| compound | space group | method | mean nearest-neighbour distance of Br [angstrom] |
|---|---|---|---|
| Rb$_{2}$InBiBrCl$_{5}$ | P1 | HSE | 2.898 |
| K$_{2}$CaBr$_{4}$ (potassium calcium bromide) | C2/m | r²SCAN | 2.890 |